First-principles data

InGaZnO4 (amorphous, low density, 5.24 g/cm³), O atom (bonded to 1 In and 3 Zn; 3.15 Å from the defect) at interstitial H (charge -1; as a hydroxyl; nearest metals Zn at 2.4 Å, Ga at 2.6 Å, In at 2.6 Å, In at 2.7 Å and Ga at 2.9 Å) | LAK on r2SCAN geometries (remark: such values missed their lab check; a learned potential made the glass; metals trap two of the electrons, and in HSE06 such forms are almost never as stable as charge +1) | ¹⁷O quadrupolar coupling constant C_Q: 1.75 MHz